Na9CaZr24N36 in P2/m | r2SCAN | magnetic moment per atom: 0.00 μB per atom
N3S3F3 in R-3 | r²SCAN+rVV10 | magnetic moment per atom: 0.00 μB per atom
HfZrCN in R3m | r2SCAN | magnetic moment per atom: 0.00 μB per atom
Cu2RuO5 in I4mm | r²SCAN+U+rVV10 | magnetic moment per atom: 0.00 μB per atom
B3AsO6 in P212121 | PBEsol | magnetic moment per atom: 0.00 μB per atom
Ra2InPaO6 in P4/mmm | r2SCAN | magnetic moment per atom: 0.00 μB per atom
Nb5Re3 in Im-3m | revTPSS | magnetic moment per atom: 0.00 μB per atom
Pt in Fm-3m | r2SCAN | magnetic moment per atom: 0.00 μB per atom
Ta4WGe3 in I4/mcm | r2SCAN | magnetic moment per atom: 0.00 μB per atom
TiSnF6 in P-43m | r2SCAN | magnetic moment per atom: 0.00 μB per atom
LiCrF6 in R-3 | r²SCAN+U (remark: the magnetic order is undecided) | magnetic moment per atom: 0.12 μB per atom
Ba23AgW7TcO48 in R3 | r²SCANh | magnetic moment per atom: 0.00 μB per atom
Ra2P in I-42d | r²SCAN+D4 | magnetic moment per atom: 0.00 μB per atom
Pd3GeSb2 in Pnma | r2SCAN | magnetic moment per atom: 0.00 μB per atom
ThPd8 in I4/mmm | r2SCAN | magnetic moment per atom: 0.00 μB per atom
Fe11Si5 in Pm-3m | r2SCAN (remark: the magnetic order is undecided) | magnetic moment per atom: 0.99 μB per atom